With r2SCAN meta-GGA, we obtain for the (11-20) surface of Au3Ag3In2 (space group P3m1) (7.4 Å film) a density of states within about 0.2 eV of the Fermi level of 0.294 states/eV per atom. Calculations on a (1 0 0)-oriented CaAu₂In₂ surface (space group I4/mmm) (6.5 Å thick film) with HSE06 hybrid DFT (remark: doubtful) yield a density of states within about 0.2 eV of the Fermi level of 0.551 states/eV per atom.